Computed values

According to HISS, As on N's site in wurtzite AlN [P63mc] (net spin 1 μB at charge +3 and 2 μB at charge +2) (remark: the spin is unsure; this method missed its lab check) has a transition level above valence band (+3/+2) of 0.84 eV and a transition level below conduction band (+3/+2) of 5.78 eV.